First-principles data

## zircon-type HfSiO4, pair made of a F substitutional on O and an Al substitutional on Si (FO–AlSi), charge 0, atom: Al with 3 O at 1.70 Å and 1 F at 1.76 Å, part of the defect
r2SCAN results
Al Bader charge q (ground state): 2.47 e

## Si(100)-(2×1) with every dimer capped by one NH2 and one H, the NH2 groups aligned on one side of the row, Al atom (bonded to 3 C, and to N of the surface) of intact adsorbed AlMe3, surface coverage 0.85 nm⁻²
r2SCAN on r2SCAN+rVV10 geometries results
ground-state q_Bader(Al): 2.31 e
Bader charge on Al in the core-hole state, including the charge of the hole: 2.39 e
gain in QTAIM electron population of the adsorbate due to the core hole (exaggerates the charge transfer): 0.18

## alpha-Al2O3 (R-3c), Hf on Al's site next to a vacancy of Al, charge -2
r2SCAN results
atoms-in-molecules (AIM) charge of one aluminum atom 0.9 Å from the defect's center: 2.51 e
atoms-in-molecules (AIM) charge of one oxygen atom 1.1 Å from the defect's center: -1.57 e
atoms-in-molecules (AIM) charge of one oxygen atom 1.8 Å from the defect's center: -1.67 e
atoms-in-molecules (AIM) charge of one oxygen atom 2.0 Å from the defect's center: -1.67 e
atoms-in-molecules (AIM) charge of one oxygen atom 2.2 Å from the defect's center: -1.67 e
atoms-in-molecules (AIM) charge of one oxygen atom 2.4 Å from the defect's center: -1.67 e

## clean (10-10)-oriented AlN surface, surface Al atom (bonded to H and 3 N; 0.1 Å above the adsorbate-free surface's top heavy atom) beside reacted GeH4 (split into GeH3 (on N) and H (on Al)), surface coverage 1.08 nm⁻²
r2SCAN on r2SCAN+rVV10 geometries results
remark: other products may be lower
ground-state q_Bader(Al): 2.36 e
Bader charge on Al in the core-hole state, including the charge of the hole: 2.54 e

## interstitial Al in amorphous Si2N2O, in charge state +1, mean value across supercells
r2SCAN results
remark: a learned potential made the glass; the guest binds to a flaw of the glass in some cells
Q_Bader(Al) at the initial minimum of the migration path: 2.58 e
N↑ − N↓ in the initial state of migration: 0.0 Bohr magnetons
distance between Al and the closest neighboring atom in the initial configuration for migration: 1.79 Å
network deformation energy of the glass in the initial configuration of the diffusion hop: 7.85 eV

## amorphous Al2O3 sandwiched between W(110) electrodes with 6.2 additional O atoms/nm², Al atom (bonded to 5 O at 1.81 to 1.94 Å; 2.3 Å from the defect's centre; 3.4 Å into the amorphous Al2O3 from the electrode's outer plane) at an O vacancy (3.8 Å into the amorphous Al2O3 from the electrode's outer plane) in a stack
r2SCAN results
remark: one small model of the interface; the stack has a lower, rebuilt form; includes a wider rearrangement of the stack; a lower structure may be missing
q_Bader(Al) in the ground state: 2.58 e
electron gain on the core-hole atom in bands within about 1 eV of the Fermi level: 0.16

## clean (110)-oriented NiAl surface, surface Al atom (bonded to 6 Ni and 3 Al, and to Cl of the adsorbate; 0.1 Å above the adsorbate-free surface's top heavy atom) beside intact adsorbed WOCl4, surface coverage 1.08 nm⁻²
r2SCAN on r2SCAN+rVV10 geometries results
remark: partly dissociated, with a bond stretched by over 18%
ground-state q_Bader(Al): 1.73 e
Bader charge on Al in the core-hole state, including the charge of the hole: 0.29 e

## bare Al(111), surface Al atom (bonded to 7 Al, and to F of the adsorbate; 0.1 Å above the adsorbate-free surface's top heavy atom) beside reacted ClF3 (split into Cl (on Al) and 3 × F (on Al)), coverage 0.91 per nm²
r2SCAN on r2SCAN+rVV10 geometries results
remark: other products may be lower
ground-state q_Bader(Al): 0.62 e
Bader charge on Al in the core-hole state, including the charge of the hole: -0.43 e

## alpha-quartz GeO2 (P3121), Al on Ge's site next to interstitial H, charge 0, atom: Al with 4 O at 1.71 to 1.89 Å, part of the defect
r2SCAN results
Al Bader charge q (ground state): 2.50 e

## hexagonal La2O3 (#164), pair made of an Y substitutional on La and an Al substitutional on La (YLa–AlLa), charge 0, atom: Al with 4 O at 1.79 to 1.81 Å and 1 Y at 3.22 Å, part of the defect
r2SCAN results
Al Bader charge q (ground state): 2.45 e

## a-Ta2O5 (4.7 OH/nm²), Al atom (in CH3AlCl; bonded to C and Cl, and to 3 O of the surface) of the adsorbed product of the step O-H* + AlMe2Cl → O-AlMeCl* + CH4, surface coverage 0.79 nm⁻²
r2SCAN on r2SCAN+rVV10 geometries results
remark: one small patch, and a learned potential made the glass; the surface is metastable, as it has a lower form; the product may have lower forms
ground-state q_Bader(Al): 2.42 e
Bader charge on Al in the core-hole state, including the charge of the hole: 2.67 e
gain in QTAIM electron population of the adsorbate due to the core hole (exaggerates the charge transfer): 0.30

## TiSi (#62), vacancy-mediated migration of Al, Si-site substitution plus Si vacancy, b < c < a cell convention
r2SCAN results
Bader charge on Al at the saddle point: -0.02 e
Al magnetic moment at the saddle point: 0.02 Bohr magnetons
saddle-point relaxation volume: 6.4 Å³
minimum Al-Ti distance at the transition state: 2.37 Å
minimum Al-Si distance at the transition state: 2.81 Å

## adsorbate-free Au(111), Al atom (in C2H6Al; bonded to 2 C, and to 2 Au of the surface) of the adsorbed product of the step AlMe3 → AlMe2* + Me*, surface coverage 0.86 nm⁻²
r2SCAN on r2SCAN+rVV10 geometries results
remark: the real surface's full reconstruction is left out; the product may have lower forms
ground-state q_Bader(Al): 2.16 e
Bader charge on Al in the core-hole state, including the charge of the hole: 1.70 e
gain in QTAIM electron population of the adsorbate due to the core hole (exaggerates the charge transfer): 1.15